Computed values

* α-cristobalite SiO2(101) with 4.9 single silanols per nm², N atom (in C12H31AlN3; bonded to H, 2 C and Al; donating an H bond to O) of reacted Al(NEt2)3 (turned into C12H31AlN3 (with H from the slab, on O)), coverage 0.61 per nm²: r2SCAN ΔSCF on r2SCAN+rVV10 geometries (remark: its lab check passed, but had no case like this; other products may be lower) N 1s XPS peak position on a binding-energy scale zeroed at the adsorbate-free surface's vacuum level and calibrated with one measured line 405.96 eV
* Si3N4(0001) (β phase, NH2: 6.0 nm⁻², NH: 6.0 nm⁻²), N atom (in Cl4H5HfN3Ta; bonded to 2 H and Hf; accepting an H bond from N) of the adsorbed product of the step Hf-N-H* + TaCl5 → Hf-N-TaCl4* + HCl (earlier: HfCl4 binds at N-H and loses Cl as HCl, then NH3 replaces the grafted group's Cl with NH2, releasing HCl (three times)), areal coverage of 0.67 per square nanometer: PBEsol ΔSCF on r2SCAN+rVV10 geometries (remark: its lab check passed, but had no case like this; the product may have lower forms) N 1s XPS peak position on a binding-energy scale zeroed at the adsorbate-free surface's vacuum level and calibrated with one measured line 401.05 eV, nitrogen 1s core-electron binding energy shift (ΔCEBE) from the same level in the substrate 0.50 eV
* bare Mo(110) slab, N atom (bonded to 2 C and Sn, and to Mo of the surface; one of 2 alike) of intact adsorbed Sn(NMe2)4, areal coverage of 0.89 per square nanometer: RPBE ΔSCF on r2SCAN+rVV10 geometries (remark: its lab check passed, but had no case like this; at best metastable, as a reacted form is lower) BE(N 1s) relative to the Fermi edge with single-line experimental calibration 398.07 eV
* bare Ru(0001) slab, N atom (bonded to 2 C and Hf) of intact adsorbed Hf(NMe2)4, areal coverage of 0.99 per square nanometer: PBEsol ΔSCF on r2SCAN+rVV10 geometries (remark: its lab check passed, but had no case like this; the hole is probably overscreened in this small cell; a charge-transfer final state, so the main line may lie higher) BE(N 1s) relative to the Fermi edge with single-line experimental calibration 398.13 eV
* bare monoclinic HfO2(-111), N atom (bonded to 2 C, and to Hf of the surface) of intact adsorbed pyridine, coverage 0.76 per nm²: HSE06 ΔSCF on r2SCAN+rVV10 geometries (remark: its lab check passed, but had no case like this) N 1s XPS peak position on a binding-energy scale zeroed at the adsorbate-free surface's vacuum level and calibrated with one measured line 405.41 eV
* AlN(0001) with NH2 (θ = 3/4) and NH3 (θ = 1/4) coadsorbed on separate top-layer Al atoms, surface N atom (bonded to 2 H and Al, and to Mo of the adsorbate; accepting an H bond from N, donating 2 H bonds to N; 0.2 Å above the adsorbate-free surface's top heavy atom) beside intact adsorbed MoO2Cl2, areal coverage of 1.00 per square nanometer: PBEsol ΔSCF on r2SCAN+rVV10 geometries (remark: its lab check passed, but had no case like this; the slab has an unscreened polarization field; the slab's own field lowers the top's lines by roughly 0.55 eV against the substrate's) N 1s XPS peak position on a binding-energy scale zeroed at the adsorbate-free surface's vacuum level and calibrated with one measured line 401.85 eV, nitrogen 1s core-electron binding energy shift (ΔCEBE) from the same level in the substrate 1.00 eV
* bare Cu(111) slab, N atom (in N2; bonded to N, and to Cu of the surface) of reacted N2O (split into N2 (on Cu) and O (on Cu)), areal coverage of 1.14 per square nanometer: r2SCAN ΔSCF on r2SCAN+rVV10 geometries (remark: other products may be lower) BE(N 1s) relative to the Fermi edge with single-line experimental calibration 400.67 eV